Computed values

| Crystal | Symmetry | Theory | Result |
|---|---|---|---|
| Ca3In4N3 | I4/mmm | r2SCAN+rVV10 | current spin polarization P (majority minus minority) 0.0 %; √⟨v_F²⟩ 11.23 10⁵ m/s; smallest unscreened plasma frequency for any polarisation direction 1.88 eV; ρλ 19.7 10⁻¹⁶ Ω m²; resistivity × electron MFP, best axis 14.0 10⁻¹⁶ Ω m²; ρλ along the worst axis 107.8 10⁻¹⁶ Ω m² |
| HfNbCS2 | P3m1 | r2SCAN | current spin polarization P (majority minus minority) 0.0 %; smallest unscreened plasma frequency for any polarisation direction 1.01 eV; largest principal plasma frequency 4.66 eV; ρλ 20.2 10⁻¹⁶ Ω m²; resistivity × electron MFP, best axis 13.8 10⁻¹⁶ Ω m²; ρλ along the worst axis 285.0 10⁻¹⁶ Ω m² |
| PtScSi | Pnma | PBE | current spin polarization P (majority minus minority) 0.0 % |
| BeIr₂Li | Fm3̄m | PBE | current spin polarization P (majority minus minority) 0.0 % |
| Si₃Y₅ | P6₃/mcm | PBE | current spin polarization P (majority minus minority) 0.0 % |
| Pd₅Th₃ | P6̄2m | r2SCAN | current spin polarization P (majority minus minority) 0.0 %; smallest unscreened plasma frequency for any polarisation direction 3.05 eV; largest principal plasma frequency 3.93 eV; ρλ 19.1 10⁻¹⁶ Ω m²; resistivity × electron MFP, best axis 14.6 10⁻¹⁶ Ω m²; ρλ along the worst axis 22.5 10⁻¹⁶ Ω m² |
| La3Sn2Ge3 | Cmcm | r2SCAN+rVV10 | current spin polarization P (majority minus minority) 10 %; √⟨v_F²⟩ 5.10 10⁵ m/s; smallest unscreened plasma frequency for any polarisation direction 0.97 eV; ρλ 26.7 10⁻¹⁶ Ω m²; resistivity × electron MFP, best axis 14.5 10⁻¹⁶ Ω m²; ρλ along the worst axis 170.7 10⁻¹⁶ Ω m² |
| CCl₂Hf₂In₂ | R3̄m | r2SCAN+rVV10 | current spin polarization P (majority minus minority) 0.0 %; √⟨v_F²⟩ 8.22 10⁵ m/s; ρλ 16.7 10⁻¹⁶ Ω m²; resistivity × electron MFP, best axis 11.3 10⁻¹⁶ Ω m²; largest principal plasma frequency 6.68 eV |